Calculated properties

r²SCAN+rVV10 gives the ligand transfer Cl* + Zn(CH3)2 → CH3* + ZnCl(CH3), which hands CH3 to a top Hf atom (originally bonded to 4 O and 3 Cl) on chlorinated monoclinic HfO₂(-111) surface at a Cl coverage of 9.2 nm⁻² (A = 1.31 nm² per surface cell) (remark: includes the strain of a crowded layer) a C-Hf distance at the transition state (a bond that the reaction forms) of 2.39 Å, a Zn-Cl distance at the transition state (a bond that the reaction forms) of 2.26 Å, a Zn-C distance at the transition state (a bond that the reaction breaks) of 2.40 Å and a lower bound on the transition state's imaginary frequency of 54 cm-1.